r2SCAN+rVV10 gives interstitial Pd in As2Se3 (space group C2/m) a Pd–As nearest-neighbour bond length for charge +2 of 2.43 Å and a Pd–As nearest-neighbour bond length for charge 0 of 2.43 Å.